When the (11-20) surface of WZ AlAs (12.0 Å film) is calculated with PW91, the electron affinity χ is 3.88 eV. In experiments on AlAs (zincblende, F-43m), the electron affinity is 3.5 eV (298 K).

When the (010) surface of monoclinic Al4AsP3 (space group Cm) (3.9 Å film) is calculated with HSE06@PBE, the electron affinity χ is 3.42 eV.

We ran HSE06@PBE on a nanosheet of monoclinic I2O6S (space group C2/c) (2 layers) and found that its electron affinity χ is 4.97 eV.

When the (100) surface of monoclinic GaInO3 (space group C2/m) (12.7 Å film) is calculated with DFT-PBEsol, the electron affinity χ is 4.91 eV.

When the (010) surface of iridarsenite (As2Ir) (12.2 Å film) is calculated with DFT (r2SCAN), the electron affinity χ is 4.97 eV.

When the (11-20) surface of trigonal AlAsGaN (space group P3m1) (7.2 Å film) is calculated with DFT-PBE, the electron affinity χ is 4.53 eV.

We ran DFT-PBE on the (100) surface of GeSiO4 (space group P-421m) (8.7 Å film) and found that its electron affinity χ is 5.47 eV.

We ran HSEsol on the (11-20) surface of In2AlP2As (space group P3m1) (4.2 Å film) and found that its electron affinity χ is 3.41 eV.

When a film with its surfaces parallel to the (110) planes of N2OSi2 (about 9 Å thick) is calculated with HSE06@PBE, the electron affinity χ is 2.53 eV.

We ran optB88-vdW on a nanosheet of 2H-Te2W (space group P6_3/mmc) (1 layer) and found that its electron affinity χ is 3.58 eV.

We ran DFT-PBE on the (100) surface of orthorhombic As2CdPb2 (space group Cmc2_1) (9.0 Å film) and found that its electron affinity χ is 3.94 eV.

When the (110) surface of Ba3ZnP2S (space group P4/mmm) (6.6 Å film) is calculated with DFT-PBEsol, the electron affinity χ is 1.91 eV.

We ran PBE+D3(BJ) on a nanosheet of monoclinic S2Se4Sn3 (space group Cm) (2 layers) (remark: doubtful) and found that its electron affinity χ is 5.12 eV.

We ran hybrid DFT (HSE06) on a nanosheet of monoclinic BiIn2SbTe6 (space group Cm) (1 layer) (remark: doubtful: the step to a band edge, which was taken from another method's bands, may not hold here) and found that its electron affinity χ is 5.06 eV.

We ran DFT-PBE on the (110) surface of zinc-blende InSb (6.9 Å film) and found that its electron affinity χ is 4.41 eV. In experiments on the (110) surface of InSb (F-43m), the electron affinity is 4.59 eV (single crystal, (110) face, photoelectric threshold minus gap).

We ran HSE06@PBE on the (010) surface of orthorhombic SbZn (11.7 Å film) and found that its electron affinity χ is 3.90 eV.